DFT results

- hexagonal Th<sub>7</sub>Ru<sub>3</sub> (No. 186), neutral Th vacancy (VTh), Th-rich growth conditions, 6c site at fractional coordinates (0.46, 0.54, 0.51): r2SCAN E<sub>f</sub> 2.30 eV
- orthorhombic Ag<sub>2</sub>SnTeS<sub>2</sub> (No. 44), neutral Sn vacancy (VSn), tin chemical potential at its upper limit: r2SCAN+rVV10 E<sub>f</sub> 2.43 eV
- sodalite-type Mg<sub>4</sub>P<sub>6</sub>N<sub>12</sub>S, neutral P vacancy (VP), phosphorus chemical potential at its upper limit: r2SCAN E<sub>f</sub> 8.90 eV
- cubic Hg<sub>3</sub>Te<sub>2</sub>Cl<sub>2</sub> (No. 199), neutral Te vacancy (VTe), tellurium chemical potential at its upper limit: r2SCAN+rVV10 E<sub>f</sub> 1.53 eV
- tetragonal Nb<sub>2</sub>OsB<sub>2</sub> (No. 128), neutral Nb vacancy (VNb), niobium chemical potential at its upper limit: r2SCAN E<sub>f</sub> 3.43 eV
- chalcopyrite CuBSe<sub>2</sub>, neutral Cu vacancy (VCu), copper chemical potential at its upper limit: r2SCAN E<sub>f</sub> -0.11 eV
- tetragonal ordered ZnTe<sub>0.2</sub>Se<sub>0.8</sub> (No. 119), neutral Te vacancy (VTe), tellurium chemical potential at its upper limit: r2SCAN E<sub>f</sub> 3.01 eV
- rhombohedral barium titanate, neutral O vacancy (VO), oxygen chemical potential at its upper limit: r2SCAN (remark: may be in an excited spin state) E<sub>f</sub> 5.72 eV
- α-magnesium sulfate, neutral S vacancy (VS), sulfur chemical potential at its upper limit: r2SCAN E<sub>f</sub> 9.88 eV
- Zr5AgPb3 (P63/mcm), neutral Ag vacancy, Ag-rich: r2SCAN E<sub>f</sub> 0.45 eV
- In4Se3S (P63mc), neutral In vacancy, site 2b at 1/3 2/3 0.33, In-rich: r2SCAN+rVV10 E<sub>f</sub> 2.71 eV
- trigonal zinc sulfide (No. 156), neutral Zn vacancy (VZn), 1c site (2/3, 1/3, 0.3), Zn-rich conditions: r2SCAN E<sub>f</sub> 4.66 eV
- monoclinic Ag<sub>3</sub>BiCd<sub>2</sub>O<sub>6</sub> (No. 12), neutral O vacancy (VO), 8j, frac. coords. 0.09 0.35 0.33, μ_O at the O-rich limit: r2SCAN E<sub>f</sub> 1.75 eV
- cubic La<sub>4</sub>MgRu (No. 216), neutral Ru vacancy (VRu), ruthenium chemical potential at its upper limit: r2SCAN E<sub>f</sub> 1.52 eV
- cubic Hf<sub>6</sub>Pd<sub>7</sub>Al<sub>16</sub> (No. 225), neutral Pd vacancy (VPd), Wyckoff position 4a at (0, 0, 0), Pd-rich limit: r2SCAN E<sub>f</sub> 2.65 eV
- cubic TiW (No. 227), neutral W vacancy (VW), tungsten chemical potential at its upper limit: r2SCAN (remark: ends as Ti on W's site beside a vacancy of Ti) E<sub>f</sub> 2.37 eV
- HfSiO4 (I41/amd), neutral Hf vacancy, Hf-rich: r2SCAN E<sub>f</sub> 20.23 eV
- post-titanite CaGe<sub>2</sub>O<sub>5</sub>, neutral O vacancy (VO), 4h position, fractional coordinates 0.16, 0.07, 0.5, under oxygen-rich conditions: r2SCAN E<sub>f</sub> 4.73 eV
- CsCl-type MgRh (No. 221), neutral Mg vacancy (VMg), magnesium chemical potential at its upper limit: r2SCAN (remark: ends as Rh on Mg's site beside a vacancy of Rh) E<sub>f</sub> 2.37 eV
- orthorhombic HgZn<sub>2</sub>S<sub>3</sub> (No. 43), neutral Zn vacancy (VZn), Wyckoff position 8a at (0, 0, 1.0), Zn-rich limit: r2SCAN E<sub>f</sub> 3.81 eV
- tetragonal β-bismuth oxide, neutral Bi vacancy (VBi), bismuth chemical potential at its upper limit: r2SCAN E<sub>f</sub> 5.52 eV
- monoclinic ZnC<sub>4</sub>O<sub>4</sub>·2H<sub>2</sub>O (No. 15), neutral O vacancy (VO), 8f site at (0.11, 0.13, 1.0), O-rich conditions: r2SCAN E<sub>f</sub> 3.55 eV
- CuHg2AlSe4 (I-4), neutral Hg vacancy, site 2c at 0 0.5 0.25, Hg-rich: r2SCAN+rVV10 E<sub>f</sub> 0.96 eV
- tetragonal CaCu<sub>4</sub>P<sub>2</sub> (No. 136), neutral P vacancy (VP), phosphorus chemical potential at its upper limit: r2SCAN E<sub>f</sub> 2.26 eV
- cubic praseodymium ruthenate (No. 227), neutral Pr vacancy (VPr), praseodymium chemical potential at its upper limit: r2SCAN E<sub>f</sub> 7.64 eV
- tetragonal Ti<sub>2</sub>Ni<sub>9</sub>Rh (No. 123), neutral Rh vacancy (VRh), rhodium chemical potential at its upper limit: r2SCAN E<sub>f</sub> 0.90 eV
- B20 chromium monosilicide, neutral Cr vacancy (VCr), chromium chemical potential at its upper limit: r2SCAN E<sub>f</sub> 1.60 eV
- tetragonal Mn2B (I4/mcm), neutral B vacancy, B-rich: r2SCAN E<sub>f</sub> 1.76 eV
- CoRu7 (P-6m2), neutral Ru vacancy, site 3k at 0.84 0.16 0.5, Ru-rich: r2SCAN E<sub>f</sub> 2.36 eV
- chalcopyrite silver indium telluride, neutral In vacancy (VIn), indium chemical potential at its upper limit: r2SCAN+rVV10 E<sub>f</sub> 2.75 eV
- BaMn2O(PO4)2 (C2), neutral Mn vacancy, Mn-rich: r2SCAN+U E<sub>f</sub> 7.38 eV
- C5A3 (pentacalcium trialuminate), neutral O vacancy (VO), Wyckoff position 4a at (0, 0.13, 0.67), O-rich limit: r2SCAN E<sub>f</sub> 6.38 eV